First-principles data

At the RPBE on rescaled r2SCAN geometries level, cleavage along a (111) plane decorated with F interstitials in cubic Al in Fm-3m (3.63 F per nm² or 1 per 4 primitive cells of the plane, neutral cell, cut between atomic planes 2.30 Å apart) (remark: not checked against measurements) shows a change in relaxed work of separation per F atom (bulk-to-surface segregation energy, negative if embrittling) of -2.22 eV, a relative change in relaxed cleavage energy compared with the pristine crystal of -82.1 % and an energy per unit cross-sectional area to cleave into two relaxed surfaces of 0.272 J/m².